Calculated properties

Within PBE+D3(BJ), In2AlGaSe2Te2 (space group Pm) is found to have a calculated electronic band gap of 0.23 eV. In3AlO6 (space group No. 146) was studied in PBE+D3(BJ), where its calculated electronic band gap equals 1.68 eV. Within PBE, the (11-20) TlAlSSe surface (space group No. 160) (5.5 Å slab) is found to have a calculated electronic band gap of 2.10 eV. the (001) α-MgH2 surface (4.5 Å slab) was studied in HSE06, where its calculated electronic band gap equals 4.13 eV. GeSi4C (space group P3m1) was studied in LDA, where its calculated electronic band gap equals 0.00 eV. Rh3Co7Ru2 (space group P321) was studied in PBEsol, where its calculated electronic band gap equals 0.00 eV. the (110) ZnCdO2 surface (space group No. 123) (6.9 Å slab) was studied in PBE, where its calculated electronic band gap equals 0.00 eV. Within PBE+D3(BJ), a 2D sheet of W2MoS6 (space group No. 8) (layer count 1) is found to have a calculated electronic band gap of 1.83 eV.